Compound	Space group	Method	Result
ScNb₃(PO₄)₆	No. 146	r²SCAN	rms displacement along one axis at 298 K (Sc) 0.075 Å; rms displacement along one axis at 298 K (Nb) 0.065 Å; rms displacement along one axis at 298 K (P) 0.074 Å; rms displacement along one axis at 298 K (O) 0.114 Å
Al₂SiSe	No. 122	r²SCAN	rms displacement along one axis at 298 K (Al) 0.101 Å; rms displacement along one axis at 298 K (Si) 0.095 Å; rms displacement along one axis at 298 K (Se) 0.091 Å